Calculated properties

gas-phase reaction ScCl3(NH3) → ScCl3 + NH3 by ωB97M(2)//PBE0-D3(BJ) (remark: not checked against measurements) -> bond dissociation enthalpy at 298 K 155.8 kJ/mol
the gas-phase reaction SiCl2(OH)2 → SiCl2(OH) + OH by ωB97M-V//PBE0-D3(BJ) (remark: not checked against measurements) -> bond dissociation enthalpy at 298 K 554.7 kJ/mol, reaction free energy at 298 K and 1 bar 503 kJ/mol, reaction free energy at 500 K and 1 bar 468 kJ/mol, reaction free energy at 700 K and 1 bar 433 kJ/mol